First-principles data

tetragonal Cd₂HgSe₄Zn (space group I-42m) by r2SCAN+rVV10 => lattice thermal conductivity along a at 300 K by the Boltzmann equation in r2SCAN 1.45 W/(m K), lattice thermal conductivity along b at 300 K by the Boltzmann equation in r2SCAN 1.45 W/(m K), lattice thermal conductivity along c at 300 K by the Boltzmann equation in r2SCAN 1.35 W/(m K), free path beyond which half of the heat is carried at 300 K by the Boltzmann equation in r2SCAN 19.3 nm, mean lattice thermal conductivity with one isotope of each element at 300 K by the Boltzmann equation in r2SCAN 1.42 W/(m K), share of the heat-carrying phonons' scattering that is by four-phonon collisions in r2SCAN with dispersion forces at 300 K 34 %
rhombohedral Au₅Na₃S₄ (space group R-3m) by DFT-r2SCAN => calculated band gap 2.61 eV
tetragonal AlFeN₂ (space group P-4m2) by DFT-HSE06 => calculated least direct gap 3.43 eV
orthorhombic SSiTe (space group I2₁2₁2₁) by r2SCAN+rVV10 => magnetic moment 0.00 μB/atom
trigonal Ba₃Li₂O₁₆P₄Zr (space group P-3) by DFT-HSE06 => calculated band gap 5.48 eV
Ba3Ge4Si2 (space group P31m) by DFT-r2SCAN => formation energy -0.53 eV/atom
tetragonal HReV₂ (space group I-4m2), (001) face by DFT-r2SCAN => surface energy 2.63 J/m2
Nd2SbO (space group P4/nmm) by DFT-r2SCAN => resistivity at 300 K 45.3 μΩ cm
Ti2NbC2N (space group P-3m1) by DFT-r2SCAN => calculated band gap 0.00 eV
monoclinic AlN₃SiZn (space group P2₁) by DFT-HSE06 => formation energy -1.08 eV/atom
trigonal Cu₃₇Ga₉Si₆ (space group P3) by DFT-r2SCAN => calculated band gap 0.00 eV
tetragonal Ba₂LaN₈SrTi₂Zr₂ (space group P4mm) by r2SCAN+rVV10 => volume 16.1 Å³/atom